Computed values

formula; space group; case; theory; remark; result
Ir₂CuGa; Fm3̄m; -; GGA-PBEsol; without LO-TO splitting; highest Γ-point phonon frequency 230 cm⁻¹
Ba₂Au₂Ag₂SnGe₃; C2; -; GGA-PBEsol; -; "theoretical density 8.803 g/cm³; mean distance to the closest neighbouring atom 2.802 Å; lattice constant a 6.574 Å; lattice parameter b 10.69 Å; lattice parameter c 6.552 Å; cell angle beta (conventional cell) 90.19 °"
WTa₃C₄; Amm2; -; PET-OMAD-S (machine-learned potential); -; heat of formation 0.1 eV atom⁻¹
Sr3Bi2Se6; R-3m; -1% uniaxial strain along [1-100]; r2SCAN+D3(BJ); -; atomic volume 30 Å³ per atom
Hf3Ag2AuZn6; Immm; -; PET-OMat-S (machine-learned potential); -; "polycrystalline shear wave velocity 1.772 km/s; Debye temperature from elastic constants 231.9 K"
Hf₄CuC₂S; P6̄m2; -; GGA-PBEsol; -; heat of formation -0.9 eV atom⁻¹
CsAuF₆; R3̄m; -; PET-MAD-S 1.6 (machine-learned potential); -; atomic volume 19 Å³ per atom
In₄GaP₃As₂; R3m; +3% uniaxial strain along [11-20], other dimensions held; r²SCAN; -; lowest zone-centre optic mode frequency (negative when imaginary) 35.65 cm⁻¹